Calculated properties

With DFT-PBEsol, we obtain for randomly placed W atoms on Ru sites in Ru in P63/mmc (6.2 per 100 lattice sites) a d$_{min}$(W–W) of 2.71 Å, a minimum W–Ru nearest-neighbor distance of 2.59 Å and a d$_{min}$(Ru–Ru) of 2.60 Å.